An O atom (bonded to 1 In, 1 Ga and 2 Zn; 2.96 Å from the defect) at an O vacancy holding two H (charge 0; as two H on metals; the missing O was bonded to 2 In, 1 Ga and 1 Zn; nearest metals Ga at 1.7 Å, Zn at 2.0 Å, In at 2.2 Å, In at 2.6 Å and Zn at 3.3 Å) in melt-quenched amorphous InGaZnO₄ (quench rate 3 K/ps) was studied in HSE06 on r²SCAN geometries (remark: such values missed their lab check; a learned potential made the glass), where its ¹⁷O NMR quadrupolar coupling parameter C_Q equals -4.02 MHz.